PBEsol ΔSCF on r2SCAN+rVV10 geometries predicts that a Hf atom (in C6H18HfN3; bonded to 3 N, and to 2 O of the surface) of reacted Hf(NMe2)4 (split into C6H18HfN3 (on Hf and O) and C2H7N (with H from the slab, with no bond to the surface)) on hydroxylated monoclinic HfO$_2$ (-111) facet with 2.3 terminal OH and 2.3 μ-OH groups per nm² (surface coverage 0.76 nm⁻²) (remark: not checked against measurements; other products may be lower; less sure for a transition metal in a compound) has a shift of the Hf 4f7/2 core-electron binding energy (CEBE) from that of Hf bonded to 4 N in an isolated Hf(NMe2)4 molecule of 0.36 eV.

HSE06 ΔSCF on r2SCAN+rVV10 geometries gives a Hf atom (in C6H20GeHfN3O3; bonded to 3 N and O, and to O of the surface) of the adsorbed product of the step Ge-O-H* + Hf(NMe2)4 → Ge-O-Hf(NMe2)3* + HNMe2 (earlier: GeCl4 binds at O-H and loses Cl as HCl, then H2O replaces the grafted group's Cl with OH, releasing HCl (three times)) on α-cristobalite SiO$_2$(101) surface with 4.9 single silanol groups per nm² (surface coverage 0.61 nm⁻²) (remark: not checked against measurements; the product may have lower forms; less sure for a transition metal in a compound) a shift of the Hf 4f7/2 core-electron binding energy (CEBE) from that of Hf bonded to 4 N in an isolated Hf(NMe2)4 molecule of 0.64 eV.

r2SCAN ΔSCF on r2SCAN+rVV10 geometries predicts that a Hf atom (in F4Hf; bonded to 4 F, and to Cl of the surface) of reacted HfF4 (turned into ClF4Hf (with Cl from the slab, on Si)) on Si(100)-(2×1), with one Cl on each dimer atom (coverage 0.85 per nm²) (remark: not checked against measurements; other products may be lower; less sure, as electrons probably drifted into a level that the hole pulls down; less sure for a transition metal in a compound) has a Hf 4f7/2 core-level shift with respect to Hf bound to 4 F atoms in gaseous HfF$_4$ of -2.26 eV and a Hf 4f7/2 core-level shift minus its initial-state part, relative to Hf bonded to 4 F in gas-phase HfF$_4$ of -2.04 eV.